crystal & space group & system & experiment & functional & remark & result \\
\hline
tin monosulfide (SnS) & P2$_{1}$/m, no. 11 & - & SnS (orthorhombic, Pnma): hole mass 0.95 m_e (density-of-states) & rev-vdW-DF2 & - & harmonic mean of the directional hole effective masses 0.130 m_0 \\
La$_{2}$SeSF$_{2}$ & P2$_{1}$/m, no. 11 & 2 + 2 superlattice & - & DFT-r2SCAN & - & harmonic mean of the directional hole effective masses 0.734 m_0 \\
rock-salt calcium oxide & Fm$\bar{3}$m, no. 225 & - & - & rSCAN & - & harmonic mean of the directional hole effective masses 0.875 m_0 \\
BrCeI5K2 & #8 & - & - & DFT-r2SCAN & doubtful & harmonic mean of the directional hole effective masses 1.327 m_0 \\
Ir$_{2}$TeSeF$_{2}$ & P3m1, no. 156 & 1 + 1 superlattice & - & DFT (LDA) & - & harmonic mean of the directional hole effective masses 0.821 m_0 \\
Sr$_{2}$OTe & P4/nmm, no. 129 & - & - & DFT-PBEsol & - & harmonic mean of the directional hole effective masses 0.604 m_0 \\
ordered Hf$_{0.5}$Ti$_{0.5}$S$_{2}$ & P$\bar{3}$m1, no. 164 & 2 + 2 superlattice & - & HSE06+D3 & - & harmonic mean of the directional hole effective masses 0.291 m_0 \\
KAuAl$_{2}$O$_{4}$ & P$\bar{6}$m2, no. 187 & 1 + 1 superlattice & - & HLE17 & doubtful & harmonic mean of the directional hole effective masses 2.886 m_0 \\
wurtzite AlN & P63mc & - & - & DFT-PBEsol & doubtful: two programs disagree under PBEsol & harmonic mean of the directional hole effective masses 0.679 m_0 \\
ordered KSn$_{0.5}$Ge$_{0.5}$As$_{0.5}$Sb$_{0.25}$P$_{0.25}$ & Cm, no. 8 & 1 + 1 superlattice & - & DFT-PBEsol & doubtful: the gap is so narrow that the bands may be inverted & harmonic mean of the directional hole effective masses 0.242 m_0 \\
B4SbAsP2 & Pm & 1 + 1 superlattice & - & DFT-PBEsol & doubtful: the gap is so narrow that the bands may be inverted & harmonic mean of the directional hole effective masses 0.335 m_0 \\
LiCuAl$_{2}$S$_{4}$ & I$\bar{4}$, no. 82 & - & - & DFT-r2SCAN & doubtful & harmonic mean of the directional hole effective masses 1.579 m_0 \\
Ga4Se4TeS & Pmm2 & 2 + 2 superlattice & - & AM05 & - & harmonic mean of the directional hole effective masses 0.541 m_0 \\
ordered Cd$_{0.5}$Hg$_{0.5}$CN$_{2}$ & R$\bar{3}$m, no. 166 & 2 + 2 superlattice & - & MS-PBEl & - & harmonic mean of the directional hole effective masses 1.126 m_0 \\
Ba$_{2}$Mg$_{2}$BiSbH$_{2}$ & P2$_{1}$/m, no. 11 & 2 + 2 superlattice & - & DFT-PBEsol & - & harmonic mean of the directional hole effective masses 0.286 m_0 \\
Ba$_{2}$Sr$_{2}$AgAuO$_{4}$F$_{2}$ & Cm, no. 8 & 2 + 2 superlattice & - & DFT-HSE06 & doubtful & harmonic mean of the directional hole effective masses 6.396 m_0 \\
ordered LiTa$_{0.5}$Nb$_{0.5}$FeSn & P$\bar{4}$m2, no. 115 & 1 + 1 superlattice & - & DFT (LDA) & - & harmonic mean of the directional hole effective masses 0.911 m_0 \\
YBiIn$_{2}$O$_{6}$ & P$\bar{3}$m1, no. 164 & 1 + 1 superlattice & - & DFT-r2SCAN & - & harmonic mean of the directional hole effective masses 1.742 m_0 \\
BaLiCuO$_{2}$ & P$\bar{4}$m2, no. 115 & 2 + 2 superlattice & - & DFT-PBEsol & - & harmonic mean of the directional hole effective masses 1.507 m_0 \\
RhSnS & P2$_{1}$/c, no. 14 & - & - & DFT-PBEsol & doubtful: the gap is so narrow that the bands may be inverted & harmonic mean of the directional hole effective masses 0.324 m_0 \\
LiLa2AuO2Te2 & P-4m2 & - & - & DFT-r2SCAN & - & harmonic mean of the directional hole effective masses 0.432 m_0 \\
ordered PbS$_{0.25}$Se$_{0.25}$Te$_{0.5}$ & R$\bar{3}$m, no. 166 & - & - & DFT-PBEsol & doubtful & harmonic mean of the directional hole effective masses 0.105 m_0 \\
potassium ytterbium diselenide (KYbSe$_{2}$) & P6$_{3}$/mmc, no. 194 & - & - & DFT-HSE06 & - & harmonic mean of the directional hole effective masses 0.483 m_0 \\
ordered Cs$_{0.5}$Rb$_{0.5}$BrCl$_{2}$ & P$\bar{3}$m1, no. 164 & 3 + 3 superlattice & - & DFT-PBEsol & - & harmonic mean of the directional hole effective masses 2.196 m_0 \\
TiGeO$_{4}$ & I4$_{1}$/a, no. 88 & - & - & WC & doubtful & harmonic mean of the directional hole effective masses 2.634 m_0 \\
LiNbFePb & F-43m & - & - & BEEF-vdW & - & harmonic mean of the directional hole effective masses 0.940 m_0 \\
ordered Rb$_{0.5}$K$_{0.5}$HSO$_{3}$ & P1, no. 1 & 1 + 1 superlattice & - & DFT-r2SCAN & doubtful & harmonic mean of the directional hole effective masses 4.449 m_0 \\
IrSnSe & P21/c & - & - & DFT-PBEsol & - & harmonic mean of the directional hole effective masses 0.321 m_0 \\
SrLaLiSTe$_{2}$ & Cmcm, no. 63 & - & - & DFT-PBEsol & - & harmonic mean of the directional hole effective masses 0.418 m_0 \\
ZrSnS4 & I-4 & - & - & DFT-PBEsol & doubtful & harmonic mean of the directional hole effective masses 1.044 m_0 \\
ordered Sr$_{0.5}$Ca$_{0.5}$AgAs$_{0.5}$P$_{0.5}$ & P$\bar{3}$m1, no. 164 & 2 + 2 superlattice & - & DFT-r2SCAN & - & harmonic mean of the directional hole effective masses 0.066 m_0; G$_{H}$ 36.27 GPa; modulus of elasticity (Hill average) 90.90 GPa; C11 142.5 GPa; C12 57.21 GPa; C13 28.08 GPa \\
La$_{2}$AgAuO$_{4}$ & P$\bar{1}$, no. 2 & 1 + 1 superlattice & - & SG4 & doubtful & harmonic mean of the directional hole effective masses 0.783 m_0 \\